Computed values

Crystal & System & Method & Hf-O distance (bond that the reaction breaks) [Å] & Hf-O Mayer bond order (bond that the reaction breaks) & H-Cl distance (bond that the reaction breaks) [Å] & H-Cl Mayer bond order (bond that the reaction breaks) & Hf-Cl distance (bond that the reaction forms) [Å] & Hf-Cl Mayer bond order (bond that the reaction forms) \\
\hline
post-reactive complex in the gas-phase reaction of Hf(CH3O)4 with HCl to give Hf(CH3O)3Cl and CH3OH & singlet state & ωB97X-D3(BJ) & 2.33 & 0.30 & 2.65 & 0.03 & 2.44 & 0.84 \\